Computed values

Formula  Symmetry  Case  Functional  Hole effective mass m_h* harmonically averaged over directions [m0]
C9H9ClO3  P21  at 0.5 gigapascals  r²SCAN  2.421